Simulation summary

Y<sub>3</sub>NO<sub>3</sub> (R-3m), neutral oxygen vacancy, cell size N<sub>atoms</sub> = 28 | r²SCAN | mean outward shift of the defect site's first shell of neighbours 0.056 Å | largest shift of a host atom 0.135 Å
intermetallic Zr<sub>6</sub>MoAg (C2/m), substitutional lead on the molybdenum site, 1 out of 4 | vdW-DF-cx (remark: doubtful: it includes the strain energy of another functional's geometry) | substitution energy -0.44 eV
calcium gallium nitride (Ca<sub>3</sub>GaN) (Pm-3m), substitutional phosphorus on the nitrogen site, 1 out of 7 | r²SCAN | lattice constant a 4.931 Å | mean distance from the doped site to its 6 nearest neighbours 2.685 Å | change in volume per atom 4.992 %
GaBN<sub>2</sub> (11-20) (P3m1), thickness t = 5.7 Å | mTASK | electron affinity 1.76 eV
In<sub>5</sub>GaTeSe<sub>5</sub> (Cm) | PET-MAD-S 1.6+D3(BJ) (machine-learned potential) | formation energy -0.62 eV per atom
La2Cr2C3 (C2/m), neutral La vacancy, 28-atom cell, from the pure elements | HSE06 (remark: doubtful: it includes the strain energy of another functional's geometry) | formation energy 2.23 eV
InGa6As6Sb (Cm), neutral In-on-Ga antisite (site 1 of 6), 42-atom cell, from the pure elements | PET-OMat-S (machine-learned potential) | formation energy 0.49 eV
cadmium zinc sulfide (CdZn<sub>2</sub>S<sub>3</sub>) (R3m), (11-20) face, thickness t = 5.8 Å | HISS (remark: doubtful: it includes the strain energy of another functional's geometry) | surface energy 0.46 J/m²
4H(a)-tantalum diselenide | r2SCAN+rVV10 | density of states within about 0.4 eV of the Fermi level 0.634 states/eV per atom
Pb3S2Te (P-1), neutral Te vacancy, 24-atom cell | HSE06 | calculated widest gap near the Fermi level 0.757 eV | calculated gap between filled and empty levels 0.757 eV
Ba2CrO3F (P4/nmm), (100) surface, 3.9 Å film | HSE06 | mean distance to the nearest neighbour 2.174 Å | distance between the film's outermost nuclei 2.066 Å | shortest distance between two atoms 1.825 Å
rubidium chromium chloride (RbCrCl<sub>3</sub>) (C2/c), (110) face, thickness t = 12.0 Å | r2SCAN+rVV10 (remark: not the ground state) | electron affinity 2.78 eV
niobium palladium germanide (NbPdGe) (P-62m), neutral palladium antisite on the germanium site (next to 3 Nb and 6 Pd), 27-atom cell, chemical potentials of the pure elements | LDA (remark: doubtful: it includes the strain energy of another functional's geometry) | formation energy 1.06 eV
intermetallic Fe<sub>4</sub>Co<sub>3</sub>PtNi<sub>2</sub> (110) (P4mm), thickness t = 4.0 Å | r²SCAN | surface energy 2.19 J/m²
intermetallic Rh<sub>3</sub>Al (100) (I4/mmm), thickness t = 7.6 Å | optB86b-vdW | density of states within about 0.2 eV of the Fermi level 1.117 states/eV per atom
magnesium cadmium zinc sulfide (MgCd<sub>2</sub>Zn<sub>4</sub>S<sub>7</sub>) (Cm), neutral sulfur vacancy (site 3 of 7), 28-atom cell, chemical potentials of the pure elements | WC (remark: doubtful: it includes the strain energy of another functional's geometry) | formation energy 3.62 eV
Cs<sub>2</sub>CaZn<sub>2</sub>Se<sub>2</sub>S<sub>2</sub> (C2/m) | vdW-DF-C09 | energy of mixing from Cs2CaZn2S4 and Cs2CaZn2Se4 in the C2/m structure 3.868 meV/atom
MoSi2-type Au<sub>2</sub>Al (I4/mmm), substitutional antimony on the aluminum site, 1 out of 9 | PBEsol | density of states within about 0.4 eV of the Fermi level 0.269 states/eV per atom
intermetallic AgAl<sub>8</sub> (100) (I4/mmm), thickness t = 12.8 Å | r²SCAN | surface energy 1.10 J/m²
strontium gold germanide (SrAu<sub>6</sub>Ge) (R-3m), (11-20) face, thickness t = 13.7 Å | PBEsol | work function 4.85 eV
intermetallic LaScNi<sub>2</sub>Ga<sub>2</sub> (10-10) (P-3m1), thickness t = 11.0 Å | HSE06 (remark: doubtful: it includes the strain energy of another functional's geometry) | surface energy 1.62 J/m²
LiNbWO6 (P-421m), (100) surface, 4.7 Å film | PBEsol | surface energy 0.76 J/m²
La2Sc2BiSb (I4mm) | HSE06 | density of states within about 0.2 eV of the Fermi level 0.698 states/eV per atom
CuAlTe2 (I-42d), Ag substituting for Cu, 1 in 8 | r²SCAN | substitution energy 0.08 eV